With r2SCAN+D4, we obtain for SrMgAg2Al2 in C2/m a theoretical energy band gap of 0.00 eV.
Calculations on O9 Sr3 W2 in No. 166 (at the lattice parameters of Ba₃W₂O₉) with SOGGA yield a theoretical energy band gap of 2.42 eV.
With GGA-PBEsol, we obtain for Ag1 Au5 Cd1 Pt1 in No. 71 a theoretical energy band gap of 0.00 eV.
With r2SCAN+SOC, we obtain for Au1 Zn4 in No. 139 a theoretical energy band gap of 0.00 eV.
With HSEsol+SOC, we obtain for Ba2SrAg in P4mm a theoretical energy band gap of 0.00 eV.
Calculations on Hf2 Pt9 Ti1 in No. 164 ((0001) plane strained biaxially by -2.25%, remaining dimensions unchanged) with HSE yield a theoretical energy band gap of 0.00 eV.
With vdW-DF2, we obtain for P4 S1 Sc4 Zn1 in No. 160 a theoretical energy band gap of 1.50 eV.
Calculations on Y2GaTe in R-3m with optB88-vdW yield a theoretical energy band gap of 0.00 eV.
With LDA, we obtain for B1 N1 in No. 216 (under +2.25% shear between [110] and [001]) a theoretical energy band gap of 4.31 eV. Experiment gives unstrained B1 N1 (zincblende, F-43m) a band gap of 6.4 eV (300 K).
Calculations on InPd2Cu in Fm-3m with HSE yield a theoretical energy band gap of 0.00 eV.
Calculations on Al2 As2 Ga1 P1 in No. 8 with GW (G0W0 from HSE06) yield a theoretical energy band gap of 2.27 eV.
Calculations on CsNa2P in R-3m (on the lattice of CsNa2As) with LDA yield a theoretical energy band gap of 0.30 eV.
Calculations on lithium niobite (LiNbO₂) with HSE yield a theoretical energy band gap of 2.42 eV.
Calculations on Mg1 O3 Si1 in No. 51 with HSE06+D3(BJ) yield a theoretical energy band gap of 5.80 eV. Experiment gives Mg1 O3 Si1 (enstatite, Pbca) a band gap of 8.8 eV (300 K, normal-incidence specular reflectance).
With HSE, we obtain for cristobalite-type PNO in No. 24 a theoretical energy band gap of 6.75 eV.
With HSE, we obtain for Al3 As5 Ga1 In1 in No. 44 a theoretical energy band gap of 1.80 eV.
Calculations on Al1 In2 Mg1 Sr2 in No. 8 (+2.25% strain along the [010] axis, no transverse cell relaxation) with HSEsol+SOC yield a theoretical energy band gap of 0.00 eV.
With r²SCAN, we obtain for Nb1 Ni4 Rh1 in No. 216 a theoretical energy band gap of 0.00 eV.
Calculations on Al3 Ga1 N2 Sb2 in No. 156 with vdW-DF-cx yield a theoretical energy band gap of 0.00 eV.
With GW (G0W0 from r2SCAN), we obtain for BeHg3S4 in I-42m (+1% biaxial strain in the (001) plane) a theoretical energy band gap of 1.31 eV.
With HSE06+D3(BJ), we obtain for Y4Ge2Br3Cl in Cm a theoretical energy band gap of 0.48 eV.
Calculations on Br6 Cd1 Rb2 Sn1 in No. 146 with GW (G0W0 from r2SCAN) yield a theoretical energy band gap of 2.95 eV.
With HSE, we obtain for Al1 Be1 In1 Se3 Te1 in No. 1 (under 3 GPa) a theoretical energy band gap of 2.29 eV.
With r2SCAN+rVV10, we obtain for Mo1 Ni6 Zn1 in No. 123 a theoretical energy band gap of 0.00 eV.
Calculations on Al1 Ga1 In2 Se4 in No. 5 (+4.5% isotropic strain within the (001) plane) with LDA yield a theoretical energy band gap of 1.13 eV.
Calculations on Ag2LiInBr2Cl4 in P1 with HSE yield a theoretical energy band gap of 3.00 eV.
With B3LYP, we obtain for MgK2ZnH6 in Fm-3m a theoretical energy band gap of 1.96 eV.
Calculations on La2 Ni2 Y1 in No. 65 with r2SCAN+rVV10 yield a theoretical energy band gap of 0.00 eV.
With r²SCAN, we obtain for As2 Mg1 Na2 Zn1 in No. 115 a theoretical energy band gap of 0.86 eV.
Calculations on In2TaAsO8 in Cmmm (on the lattice of Ga2TaAsO8) with AM05 yield a theoretical energy band gap of 1.60 eV.
Calculations on Au1 I1 in No. 67 with DD-RSH-CAM yield a theoretical energy band gap of 2.44 eV.
Calculations on Cu2ScAlSe4 in I-42m with vdW-DF3-opt1 yield a theoretical energy band gap of 1.16 eV.